First-principles data

DFT (PBE) gives Sr2VNbO6 (P4/mmm, #123) (ε_biax = -0.75% in the (001) plane) a DOS near EF (about ±0.2 eV) of 0.292 states/eV per atom, a spin polarisation near the Fermi level of 53.21 %, a maximum site-projected spin moment of 1.231 μ_B, a strain-induced change in total energy of 1.553 meV/atom and an average in-plane normal stress (+ tensile, − compressive) of -2.402 GPa.
optB88-vdW predicts that NbWS4 (Cm, #8) (-4.5% [010] uniaxial strain, lateral dimensions fixed) has a DOS near EF (about ±0.2 eV) of 0.537 states/eV per atom, a strain-induced change in total energy of 27.61 meV/atom and a stress along the uniaxial loading direction (positive for tension) of -10.76 GPa.